Calculated properties

HSE06 ΔSCF on r²SCAN+rVV10 geometries run on α-cristobalite SiO2(101) with 4.9 single silanols per nm², Ru atom (in HORu; bonded to O, and to O of the surface) of the adsorbed product of the step O-Ru(C5H5)* + H2O + H2O → O-Ru(OH)* + CpH + H2O (earlier: RuCp2 binds at O-H and loses Cp as CpH), coverage 0.61 per nm² (remark: its lab check passed, but had no case like this; its calibration, in a metal, may not carry over; the product may have lower forms; less sure, as electrons probably drifted into a level that the hole pulls down; about the mean of a spin-split line; functionals disagree widely; less sure for a transition metal in a compound) finished: core-level Ru 3d5/2 binding energy (from the vacuum level of the adsorbate-free surface, calibrated to one measured line) = 288.79 eV
r2SCAN run on amorphous In-Zn oxide (In:Zn = 1:3), O atom (bonded to 1 In and 3 Zn; 3.08 Å from the defect) at an O vacancy (charge +2; the missing O was bonded to 1 In and 3 Zn; nearest metals Zn at 2.4 Å, In at 2.4 Å, Zn at 2.5 Å, Zn at 2.7 Å and Zn at 2.9 Å) (remark: such values missed their lab check; a learned potential made the glass) finished: quadrupole coupling C_Q of ¹⁷O = 2.32 MHz, field-gradient asymmetry η = 0.70
PBEsol run on orthorhombic NiSi [Pnma, No. 62], random substitution of nickel by iridium, defect-to-lattice-site ratio 3.1:100, corresponding to 6% of the nickel positions finished: shortest distance from Ir to the nearest Ir = 2.77 Å, shortest distance from Ir to the nearest Ni = 2.65 Å, shortest distance from Ir to the nearest Si = 2.32 Å, shortest distance from Ni to the nearest Ni = 2.61 Å, shortest distance from Ni to the nearest Si = 2.20 Å, shortest distance from Si to the nearest Si = 2.58 Å
G0W0@ωB97X-D3(BJ)//ωB97X-D3(BJ) run on gaseous V(NMe2)4, name: tetrakis(dimethylamido)vanadium (remark: not checked against measurements) finished: binding energy of occupied level 13 (counted from the highest, with levels of like energy grouped) = 15.3 eV, binding energy of occupied level 14 (counted from the highest, with levels of like energy grouped) = 15.3 eV, binding energy of occupied level 15 (counted from the highest, with levels of like energy grouped) = 15.9 eV, binding energy of occupied level 16 (counted from the highest, with levels of like energy grouped) = 19.5 eV, binding energy of occupied level 17 (counted from the highest, with levels of like energy grouped) = 22.5 eV, binding energy of occupied level 18 (counted from the highest, with levels of like energy grouped) = 26.8 eV
RPBE on r²SCAN geometries run on tetragonal NbAl3 [I4/mmm, No. 139], W diffusion via vacancies, initial W substitution on the Al sublattice with an Al vacancy, most stable pair places W on a Nb site, chemical-potential bounds set by the pure elements or zero vacancy formation energy, no other compounds considered (remark: the same calculation in r2SCAN missed its lab check; an upper bound; diffusion in real samples may be far faster) finished: activation energy of diffusion with equilibrium vacancies (Nb-rich) = 2.09 eV, activation energy of diffusion with equilibrium vacancies (Al-rich) = 2.65 eV
r2SCAN run on Ru(0001), with a full layer of H in fcc hollows, recoil ejection of Ru from the surface, outward kick perpendicular to the surface on the Ru atom (9 Ru-Ru plus 3 Ru-H surface bonds, 1.04 Å below the top atom), 1.01 nm² supercell at 0 K (remark: this method missed its lab check on differences between elements' cohesive energies) finished: frozen-atom removal energy (to take neutral Ru far away with every atom frozen) = 8.23 eV
B2GP-PLYP-D3(BJ)//ωB97X-D3(BJ) run on gas-phase dissociative electron attachment e⁻ + MnCp(CO)2(CNMe) → Mn(CO)2(CNMe) + Cp⁻, CNMe: methyl isocyanide (remark: not checked against measurements; the double hybrid and the other functionals disagree; spin-contaminated) finished: thermochemical threshold energy at 0 K = 4.65 eV
r²SCAN+rVV10 run on hydroxyl-terminated cubic bixbyite Y2O3(111) carrying 3.1 bridging OH groups per nm², after 0.5 OH groups per nm² were each replaced by one Br, reaction OH(surface) + 1/2 Br2(g) → Br(surface) + 1/2 O2(g) + 1/2 H2(g), lateral cell area of 1.94 nm² (remark: not checked against measurements) finished: mean reaction energy (from zero up to this coverage) = 0.71 eV